1. Ba5Mg4Au4 [I4/m]: r2SCAN meta-GGA mean atomic volume 30.8 Å³/atom
2. Sr2PtGa [R3m]: r2SCAN+rVV10 mean atomic volume 33.3 Å³/atom
3. Fe5CoGa2 [P-4m2]: r2SCAN meta-GGA mean atomic volume 12.0 Å³/atom
4. Cu2ZnSnTeSe3 [Cm]: HSE06+D3 mean atomic volume 23.6 Å³/atom
5. ThAu2Al2 [I4/mmm]: r2SCAN meta-GGA mean atomic volume 20.4 Å³/atom
6. Ba15PbO4F24 [Cm]: PBE0 mean atomic volume 21.5 Å³/atom
7. LuAgGa2 [Cmcm]: r2SCAN meta-GGA mean atomic volume 18.6 Å³/atom
8. Zn4Te3Se [I-42m]: r2SCAN+rVV10 mean atomic volume 26.6 Å³/atom